We ran r²SCAN on Ti2Au2N [P-3m1, #164] and found that its ΔEf is -0.99 eV per atom.
When AlGe [P-1, #2] is calculated with HSE06, the computed band-gap energy is 0.00 eV.